MoWV (No. 38) by DFT-r2SCAN => imaginary part of the interband dielectric function at 0.5 eV 79, imaginary part of the interband dielectric function at 0.75 eV 49, imaginary part of the interband dielectric function at 1 eV 39, imaginary part of the interband dielectric function at 1.25 eV 38, imaginary part of the interband dielectric function at 1.5 eV 32, imaginary part of the interband dielectric function at 2 eV 26